First-principles data

HSE06 on r2SCAN geometries predicts that a Zn atom (bonded to 4 O; 3.08 Å from the defect) at an O vacancy (charge 0; the missing O was bonded to 2 In and 1 Zn; nearest metals Zn at 1.7 Å, In at 1.9 Å, In at 2.4 Å, Zn at 2.9 Å and Zn at 3.1 Å) in amorphous InGaZnO4 generated with a cooling rate of 270 K/ps (remark: such values missed their lab check; a learned potential made the glass) has a C_Q(⁶⁷Zn) of 27.7 MHz.